* one adsorbed Nb atom on an Ni(100) substrate: RPBE energy change on exchange with a surface atom -0.774 eV